Calculated properties

Compound & Method & Remark & Result \\
\hline
Fm-3m Co2FeAl(100) on P4/nmm LaCuOS(001) & r2SCAN+rVV10 & this method failed a lab check: work of separation & W$_{sep}$ 2.55 J/m² \\
Fm-3m HfN(100) on Fm-3m YSb(100) & r2SCAN+rVV10 & - & W$_{sep}$ 1.72 J/m²; shortest interatomic distance across the interface 2.66 Å; ΔΦ (HfN relative to YSb) -1.12 eV \\
Fm-3m NdTe(100) on Pnma Cd2GeAs4(001) & r2SCAN+rVV10 & this method failed a lab check: work of separation & W$_{sep}$ 0.84 J/m² \\
Ta(110) on Al2O3(0001) (corundum structure) & r2SCAN+rVV10 & this method failed a lab check: a work of adhesion's change between two substrates & W$_{sep}$ 1.73 J/m²; work of adhesion (capped at twice the metal surface energy) 1.73 J/m²; wetting angle θ 113 degrees \\
Fd-3m NdPt2(100) on Pm-3m TmAu(100) & r2SCAN+rVV10 & - & W$_{sep}$ 3.19 J/m²; shortest interatomic distance across the interface 2.60 Å; ΔΦ (NdPt$_2$ relative to TmAu) 0.63 eV \\
Ag(001)–Mo$_2$C(110) interface & r2SCAN+rVV10 & - & W$_{sep}$ 2.48 J/m²; work of adhesion (capped at twice the metal surface energy) 2.48 J/m²; wetting angle θ 23 degrees; interlayer distance at the interface 1.85 Å \\
AlGaN$_2$(100) [Pmc2$_1$] [wurtzite (11-20)] deposited on AlGaAs$_2$(112) [P$\bar{4}$m2] [zincblende (110)] & r2SCAN+rVV10 & - & W$_{sep}$ 1.26 J/m²; shortest interatomic distance across the interface 1.90 Å; interfacial dipole shift -0.13 eV \\
Ta$_2$C(0001) [P$\bar{3}$m1] deposited on MgS(100) [Fm$\bar{3}$m] & r2SCAN+rVV10 & this method failed a lab check: work of separation & W$_{sep}$ 1.62 J/m² \\